First-principles data

Within r²SCAN+SOC, the (100) surface of Pb4 Sn1 Te5 (Immm) (9.1 Å thick film) (remark: doubtful: it includes the strain energy of another functional's geometry) is found to have a specific surface energy of 0.2 J m-2.

Within r²SCAN+D3(BJ)-ATM, the (100) surface of C4 Mo1 Nb2 Ti1 (I4̄m2) (11.0 Å thick film) is found to have a specific surface energy of 1.7 J m-2.

The (101) surface of Al2 Ba1 Si2 (I4/mmm) (12.0 Å thick film) was studied in r2SCAN (remark: doubtful: it includes the strain energy of another functional's geometry), where its specific surface energy equals 0.8 J m-2.

The (101̄0) surface of Au2 In3 Ir1 Y3 (P6̄2m) (6.6 Å thick film) was studied in LDA (VWN) (remark: doubtful: it includes the strain energy of another functional's geometry), where its specific surface energy equals 1.5 J m-2.

Within PET-MAD-S 1.6 (machine-learned potential), the (100) surface of Mg2Sn5 (P4/mbm) (15.6 Å film) is found to have a specific surface energy of 0.5 J m-2.

The (100) surface of BaSrSi (Pnma) (4.2 Å film) was studied in HISS+SOC (remark: doubtful: it includes the strain energy of another functional's geometry), where its specific surface energy equals 0.5 J m-2.

The (100) surface of Fr1 Li1 Po1 (P4/nmm) (10.3 Å thick film) was studied in HSE06, where its specific surface energy equals 0.2 J m-2.

The (010) surface of Rh1 Sc3 (Pnma) (12.6 Å thick film) was studied in r2SCAN, where its specific surface energy equals 1.4 J m-2.

Within r2SCAN, the (110) surface of Ag9 Cu1 (P4/mmm) (4.1 Å thick film) is found to have a specific surface energy of 1.1 J m-2.

The (100) surface of Pt2 Sc1 Sr1 Zn1 (I4̄m2) (10.4 Å thick film) was studied in HSE12s (remark: doubtful: it includes the strain energy of another functional's geometry), where its specific surface energy equals 1.0 J m-2.

The (010) surface of Lu2 O7 Si2 (P2₁/c) (10.6 Å thick film) was studied in SevenNet-l3i5 (machine-learned potential), where its specific surface energy equals 1.0 J m-2.

The (110) surface of Mo1 Rh1 Ta1 Ti1 (F4̄3m) (11.1 Å thick film) was studied in PBEsol, where its specific surface energy equals 2.8 J m-2.

Within r2SCAN, the (100) surface of CsCuS (Cmcm) (7.9 Å film) is found to have a specific surface energy of 0.3 J m-2.

The (110) surface of Fe1 Mn1 Ta2 (Fm3̄m) (4.3 Å thick film) was studied in LDA (VWN) (remark: doubtful: it includes the strain energy of another functional's geometry), where its specific surface energy equals 2.9 J m-2.

The (100) surface of ZrTaSi (P4/nmm) (3.8 Å film) was studied in r²SCAN+SOC (remark: doubtful: it includes the strain energy of another functional's geometry), where its specific surface energy equals 2.5 J m-2.

The (010) surface of Ir1 La2 Pd1 (Amm2) (5.9 Å thick film) was studied in optB88-vdW (remark: doubtful: it includes the strain energy of another functional's geometry), where its specific surface energy equals 1.5 J m-2.

The (001) surface of IrNi2 (I4/mmm) (10.3 Å film) was studied in r²SCAN+rVV10 (remark: doubtful: it includes the strain energy of another functional's geometry), where its specific surface energy equals 2.7 J m-2.

Within PET-OMat-S (machine-learned potential), the (110) surface of Ba2MgAu (P4/mmm) (8.5 Å film) is found to have a specific surface energy of 0.3 J m-2.

Within r²SCAN+SOC, the (110) surface of Pd2Au2Al (I4/mmm) (8.2 Å film) (remark: doubtful: it includes the strain energy of another functional's geometry) is found to have a specific surface energy of 1.3 J m-2.

The (110) surface of Fe1 Ta2 V1 (Fm3̄m) (8.7 Å thick film) was studied in MACE-MPA-0 (machine-learned potential), where its specific surface energy equals 2.3 J m-2.

The (010) surface of Sr3As2 (Immm) (11.9 Å film) was studied in PBEsol, where its specific surface energy equals 0.4 J m-2.

The (100) surface of Au4 In1 Pd1 (C2/m) (8.7 Å thick film) was studied in r²SCAN+SOC (remark: doubtful: it includes the strain energy of another functional's geometry), where its specific surface energy equals 1.1 J m-2.

Within r²SCAN+SOC, the (001) surface of β-Mn-type Mo₃Al₂C (3.4 Å thick film) (remark: doubtful: it includes the strain energy of another functional's geometry) is found to have a specific surface energy of 2.6 J m-2.

Within PET-MAD-S 1.6 (machine-learned potential), the (110) surface of AgTeF6 (Fm-3m) (9.1 Å film) is found to have a specific surface energy of 0.2 J m-2.